Computed values

With PET-OMAD-S (machine-learned potential), we obtain for C4 Hf1 Si2 Ti1 in P3m1 ((0001) in-plane biaxial strain of +3%, no out-of-plane cell relaxation) a ΔE vs. the undeformed cell of 26.94 meV atom⁻¹ and a mean in-plane stress (negative in compression) of 10.84 GPa.

With DFT (PBE), we obtain for Al2 C1 S1 in R3m (uniaxially strained by +2% along [11-20], zero transverse strain) a ΔE vs. the undeformed cell of 4.225 meV atom⁻¹ and an axial stress under uniaxial loading (tensile positive) of 4.169 GPa.

With Stillinger-Weber (force field), we obtain for Cd1 S4 Zn3 in P3m1 ((0001) in-plane biaxial strain of +3%, no out-of-plane cell relaxation) a ΔE vs. the undeformed cell of 22.66 meV atom⁻¹ and a mean in-plane stress (negative in compression) of 5.556 GPa.

Calculations on Hg1 S1 Se1 Zn1 in P3m1 (-1% isotropic strain within the (11-20) plane) with vdW-DF-C09 yield a ΔE vs. the undeformed cell of 0.954 meV atom⁻¹ and a mean in-plane stress (negative in compression) of -0.602 GPa.

With PBE+D3(BJ), we obtain for Hf2 Se6 Ti1 in P-3m1 (+1.6% isotropic strain within the (11-20) plane) a ΔE vs. the undeformed cell of 2.787 meV atom⁻¹ and a mean in-plane stress (negative in compression) of 1.275 GPa.

With DFT (PBEsol), we obtain for TaNbO5 in Pm (-1% biaxial strain in the (001) plane) a ΔE vs. the undeformed cell of 3.903 meV atom⁻¹ and a mean in-plane stress (negative in compression) of -4.064 GPa.

Calculations on Ge1 Si9 in R3m (-0.75% isotropic strain within the (0001) plane) with GFN1-xTB (tight binding) yield a ΔE vs. the undeformed cell of 1.407 meV atom⁻¹ and a mean in-plane stress (negative in compression) of -1.374 GPa.

Calculations on Ge4 Ir3 La2 Mn3 in P2/m (-0.75% isotropic strain within the (001) plane) with DFT (PBEsol) (remark: doubtful) yield a ΔE vs. the undeformed cell of 1.585 meV atom⁻¹.